When the (100) C54 titanium digermanide surface (6.3 Å thick film) is calculated with PBEsol, the surface energy γ is 1.83 J/m².